{"formula": "rock-salt cadmium telluride", "xc": "DFT (LDA)", "density of states within about 0.2 eV of the Fermi energy [states/eV per atom]": 0.472, "avg. Fermi velocity v_F [10⁵ m/s]": 5.605}
{"formula": "AgCu", "sg": "P3m1, No. 156", "case": "under biaxial strain of -2.25% in the (11-20) plane, other dimensions fixed", "xc": "DFT (LDA)", "density of states within about 0.2 eV of the Fermi energy [states/eV per atom]": 0.265, "avg. Fermi velocity v_F [10⁵ m/s]": 11.57, "mean in-plane normal stress in the tension-positive convention [GPa]": -9.073}
{"formula": "CuGaSSe", "sg": "P3m1, No. 156", "xc": "rVV10", "density of states within about 0.2 eV of the Fermi energy [states/eV per atom]": 0.288, "avg. Fermi velocity v_F [10⁵ m/s]": 2.460}
{"formula": "Pd5NiGe3", "sg": "Amm2, No. 38", "case": "uniaxial strain ε = +1.2% along [010]", "xc": "DFT-PBEsol", "density of states within about 0.2 eV of the Fermi energy [states/eV per atom]": 0.234, "strain energy [meV atom⁻¹]": 0.862, "σ (uniaxial, tension positive) [GPa]": 1.510}
{"formula": "Li2RhAl", "sg": "F-43m, No. 216", "xc": "SCAN", "density of states within about 0.2 eV of the Fermi energy [states/eV per atom]": 0.312, "avg. Fermi velocity v_F [10⁵ m/s]": 8.250}
{"formula": "Sr2RuHfO6", "sg": "P4/mmm, No. 123", "xc": "TPSS", "density of states within about 0.2 eV of the Fermi energy [states/eV per atom]": 0.225, "highest spin moment of any atom [Bohr magnetons]": 1.410}
{"formula": "WPtS2Se2", "sg": "C2/m, No. 12", "xc": "rVV10", "density of states within about 0.2 eV of the Fermi energy [states/eV per atom]": 0.483}
{"formula": "HfTi2V2N5", "sg": "Immm, No. 71", "case": "[100]–[001] shear strain: +3%", "xc": "DFT-PBE", "density of states within about 0.2 eV of the Fermi energy [states/eV per atom]": 0.625}
{"formula": "rock-salt ZnTe", "sg": "Fm-3m", "xc": "DFT-PBE", "density of states within about 0.2 eV of the Fermi energy [states/eV per atom]": 0.504, "avg. Fermi velocity v_F [10⁵ m/s]": 6.293}
{"formula": "AuPd3", "sg": "R-3m, No. 166", "xc": "SCAN", "density of states within about 0.2 eV of the Fermi energy [states/eV per atom]": 1.573, "avg. Fermi velocity v_F [10⁵ m/s]": 2.706}
{"formula": "CuSe (copper(II) selenide)", "sg": "F-43m, No. 216", "xc": "DFT-PBEsol", "density of states within about 0.2 eV of the Fermi energy [states/eV per atom]": 0.781, "avg. Fermi velocity v_F [10⁵ m/s]": 5.447, "arithmetic mean of the Voigt and Reuss shear moduli [GPa]": 9.95, "VRH Young's modulus [GPa]": 28.68, "elastic tensor component C11 [GPa]": 87.13, "elastic tensor component C12 [GPa]": 77.47}
{"formula": "Mo6PtSi", "sg": "Pm-3", "xc": "DFT-PBE", "remark": "doubtful", "density of states within about 0.2 eV of the Fermi energy [states/eV per atom]": 0.431}
{"formula": "AgCuAl3", "sg": "Cm", "xc": "DFT-PBEsol", "density of states within about 0.2 eV of the Fermi energy [states/eV per atom]": 0.319}
{"formula": "NbW2Mo", "sg": "Pm, No. 6", "case": "uniaxial strain ε = -0.75% along [100]", "xc": "DFT (r2SCAN)", "density of states within about 0.2 eV of the Fermi energy [states/eV per atom]": 0.391, "avg. Fermi velocity v_F [10⁵ m/s]": 7.810, "strain energy [meV atom⁻¹]": 0.735, "σ (uniaxial, tension positive) [GPa]": -2.060}
{"formula": "TiPt3Si4", "sg": "Pm, No. 6", "case": "ε_biax = -2.25% in the (001) plane", "xc": "DFT (r2SCAN)", "remark": "doubtful: the average over energy may be far from the value at the Fermi level itself, and can even change the other way", "density of states within about 0.2 eV of the Fermi energy [states/eV per atom]": 0.503}
{"formula": "TaRu2Al", "sg": "P4/mmm, No. 123", "xc": "DFT-PBEsol", "density of states within about 0.2 eV of the Fermi energy [states/eV per atom]": 0.239, "avg. Fermi velocity v_F [10⁵ m/s]": 4.553}